Crystal, Symmetry, Case, Theory, Remark, Average DOS within approximately ±0.2 eV of the Fermi level [states/eV per atom]
rock salt scandium monoselenide, "Fm-3m, no. 225", "(110) surface, 21.0 Å film", PBEsol, -, 0.626
PPt₆Y₂, "R-3m, no. 166", "(10-11) surface, 14.0 Å film", PBEsol, -, 0.377
Au₅CuSn₄, -, "(110) thin film, about 12 Å thick, with Si for the outermost Sn", r2SCAN, -, 0.402
Ca3Mg2In2, Immm, -, r2SCAN, -, 0.422
Cd₄HgO₅, "I4/m, no. 87", "(001) surface, 7.1 Å film", N12, "doubtful: the average over energy may be far from the value at the Fermi level itself, and can even change the other way", 0.268
Bi₂Pd₄Sr, "P4₂/mnm, no. 136", "(100) surface, 12.3 Å film", HSE06, doubtful, 0.450
Al₃Ga₂PtSc₃, "P-62m, no. 189", "(10-10) surface, 11.5 Å film", r2SCAN, -, 0.584
N₂Y₃, "R-3m, no. 166", -, HSE03, -, 0.500